Computed values

La4YIn5 [P4/mmm], (110) surface, 10.8 Å film by EV93 → density of states within about 0.2 eV of the Fermi level 0.810 states/eV per atom
rhombohedral silicon monotelluride [R3̄m], free-standing 2D crystal, 3 layers by r²SCAN → density of states within about 0.2 eV of the Fermi level 0.101 states/eV per atom